formula  space group  functional  remark  result
InPt2Zr  Fm-3m, no. 225  PBEsol  without LO-TO splitting  maximum zone-center phonon frequency (no LO-TO splitting) 165 cm^-1
TiSiC2  P3m1, no. 156  PET-MAD-S 1.6 (machine-learned potential)  -  C44 94.82 GPa; Poisson's ratio (Voigt–Reuss–Hill average) 0.280; isotropic aggregate V_P 9.452 km s⁻¹; polycrystalline transverse sound velocity 5.227 km s⁻¹; θ_D from elastic constants 763.5 K